Computed values

monoclinic ordered HgSe₀.₂Te₀.₈ (space group Cm), (010) face, 6.8 Å thick film
functional: hybrid DFT (HSE06)
CBM depth below vacuum: 4.04 eV

InGaAlAs3 (space group P3m1), (11-20) surface, 8.2 Å film
functional: MGGAC
CBM depth below vacuum: 4.00 eV

B1 zinc monoxide, (110) face, 9.1 Å thick film
functional: DFT (r2SCAN)
CBM depth below vacuum: 4.83 eV
expt.: ZnO (hexagonal, P63mc): electron affinity = 4.57 eV

rhombohedral InAl₃P₃Sb (space group R3m), (112̄0) face, 4.1 Å thick film
functional: DFT (r2SCAN)
CBM depth below vacuum: 3.59 eV